Computed values

Formula	Space group	Case	Theory	r2SCAN Ziman electron-phonon resistivity at 77 K, SOC-corrected where applicable [micro-ohm cm]
HfScB4	Pmma	spin-orbit: if heavy	the Boltzmann equation for a metal (r2SCAN, scaled by Ziman's formula, with PBEsol's spin-orbit correction)	0.46
La3Th2As5	I4/mmm	spin-orbit: if heavy	the Boltzmann equation for a metal (r2SCAN, scaled by Ziman's formula, with PBEsol's spin-orbit correction)	3.93
InZrHf2B4	P3m1	spin-orbit: if heavy	the Boltzmann equation for a metal (r2SCAN, scaled by Ziman's formula, with PBEsol's spin-orbit correction)	3.07
NbGeSb	P4/nmm	spin-orbit: if heavy	the Boltzmann equation for a metal (r2SCAN, scaled by Ziman's formula, with PBEsol's spin-orbit correction)	5.89